Calculated properties

1. Cu2O grown at 640 °C (anion share 0.8) with Na at a doping level of 10^16 cm⁻³: HSE06 with PBEsol spin-orbit and vibrational shifts acceptor energy level 0.145 eV
2. AlN grown at 1400 °C (anion share 1) with Mg at a doping level of 10^19 cm⁻³: VASP (PBEsol) acceptor energy level 0.253 eV
3. ZnO, doped with 10^18 cm⁻³ Li, grown at 700 °C with anion share 0.8 and 10^0 bar of hydrogen: VASP (PBEsol with hybrid band edges) (remark: hydrogen from H2 or its compound with the anion, whichever gives it the lower chemical potential) acceptor energy level 0.400 eV
4. SnSe, doped with 10^18.7 cm⁻³ Na, grown at 425 °C with anion share 1: HSE (33% exact exchange) acceptor energy level 0.00300 eV